DFT results

Task: estimate the rev-vdW-DF2 result for F* on Ru(0001) (fluorine overlayer of 5.2 atoms/nm² (3 per cell), most loosely bound atom at its most stable binding site, others left adsorbed).
Answer: F vibrational frequency (lowest of three modes, frozen lattice) 82 cm⁻¹, median of the three fluorine vibration frequencies in the rigid-lattice approximation 85 cm⁻¹ and frozen-host frequency of the hardest of the three vibrational modes of the fluorine atom 349 cm⁻¹

Task: estimate the GGA-PBEsol result for polar orthorhombic (Pca21) HfO2 with Y on 6.25% of the cation sites and Nb on 6.25% of the cation sites ((001) film at +2% biaxial strain, one quasi-random Hf28Y2Nb2O64 cell, uniform polarization reversal with the polar and spacer layers swapping roles) (remark: the same calculation in r2SCAN+rVV10 missed its lab check; real films switch at far lower fields).
Answer: Ec,int from the path's maximum slope, forward direction 25.0 MV/cm and backward-switching intrinsic Ec, from the steepest gradient of the energy–polarization path 37.8 MV/cm

Q: What does LAK on r2SCAN geometries give for an In atom (bonded to 6 O; 3.69 Å from the defect) at an O vacancy with one H 3.1 Å away (charge -1; as H on metal; the missing O was bonded to 3 In; the metals nearest to the vacant site are In at 1.5 Å, In at 2.1 Å, In at 2.4 Å, Zn at 2.4 Å and In at 3.6 Å) in amorphous In-Zn oxide (In:Zn = 2:1) (remark: such values missed their lab check, which had only other elements; a learned potential made the glass; it may ionize in a larger cell; metals trap two of the electrons, and in HSE06 such forms are almost never as stable as charge +1; includes a lasting rearrangement of the glass)?
A: The ¹¹⁵In nuclear quadrupole coupling constant (C_Q) is 196 MHz.

Q: What does LAK on r2SCAN geometries give for a Ga atom (bonded to 5 O; to 4 O without the defect; 3.22 Å from the defect) at an O vacancy (charge +2; the missing O was bonded to 1 In, 2 Ga and 1 Zn; nearest metals In at 1.9 Å, Ga at 2.2 Å, Zn at 2.2 Å, Ga at 2.3 Å and Zn at 2.9 Å) in amorphous In-Ga-Zn oxide (In:Ga:Zn = 2:1:1) (remark: such values missed their lab check; a learned potential made the glass)?
A: The C_Q(⁷¹Ga) is -15.4 MHz.